Within r²SCAN, Sr2Pd3Sn4Bi (P-4m2) is found to have a modulus of the bismuth nuclear quadrupole coupling e²Qq/h of 338 MHz and a highest Bi NQR frequency of 56.3 MHz.
Within r²SCAN, ScHfTi2N4 (P2/m) is found to have an elastic tensor component C44 of 195 GPa, an elastic tensor component C55 of 199 GPa, an elastic tensor component C66 of 185 GPa, an elastic tensor component C15 of -18.6 GPa, an elastic tensor component C25 of 19.1 GPa and an elastic tensor component C35 of 0.4 GPa.
Pt2AgAu (P4mm) was studied in r²SCAN, where its interband contribution to ε2 at 0.5 eV equals 68, its interband contribution to ε2 at 0.75 eV equals 54, its interband contribution to ε2 at 1 eV equals 46, its interband contribution to ε2 at 1.25 eV equals 34, its interband contribution to ε2 at 1.5 eV equals 26 and its interband contribution to ε2 at 2 eV equals 18.
Within r²SCAN, Ni2IrPt (P4/mmm) is found to have a bandwidth of hyperbolic dispersion of 0.00 eV and an absorptive part ε2 of the interband dielectric function averaged from 800 to 2500 nm of 110.
GaAlCrF6 (C2) was studied in r2SCAN+U, where its calculated Eg^dir equals 2.41 eV.
Within r²SCAN, Ca2In6Sn (P-3m1) is found to have a bare Drude plasma energy of 4.95 eV, a smallest principal value of unscreened ħω_p of 4.02 eV, a lowest-energy plasmon of 11.32 eV, a plasmonic figure of merit −ε′/ε″ at 633 nm of 0.63, a fraction of incident sunlight absorbed by an opaque specimen of 26 % and a T_lum (film thickness 10 nm) of 19 %.
Within r2SCAN+rVV10, Ba6RhN2Cl3 (C2/m) is found to have a valence-band separation Ev1 − Ev2 of 0.08 eV.
Pt2TiAl (C2/m) was studied in r²SCAN, where its average QTAIM atomic volume of Pt equals 22.5 Å³, its average QTAIM atomic volume of Ti equals 9.6 Å³ and its average QTAIM atomic volume of Al equals 5.3 Å³.